DFT results

Within GAM, ordered MnAs1.5P2.5 [P1] is found to have a formation energy of 0.2 eV/atom.

Within PET-OMat-S (machine-learned potential), YPd2CuGa2 [P-3m1] is found to have a formation energy of -0.6 eV/atom.

Mg2Sr2SiGe [P4mm] was studied in optPBE-vdW, where its formation energy equals -0.5 eV/atom.

Within N12, YLiCs2I6 [Fm-3m] is found to have a formation energy of -1.4 eV/atom.

Within HSE, InAgCu4 [Cmmm] is found to have a formation energy of 0.0 eV/atom.

AlInMg3S6 [R3m] was studied in PET-OMat-S+D3(BJ) (machine-learned potential), where its formation energy equals -1.1 eV/atom.

ZnCu2Sc3 [P4/mmm] was studied in MACE-MPA-0 (machine-learned potential), where its formation energy equals -0.3 eV/atom.

Within rev-vdW-DF2, SnPtS2TeSe [C2/m] (remark: doubtful: it includes the strain energy of another functional's geometry) is found to have a formation energy of -0.4 eV/atom.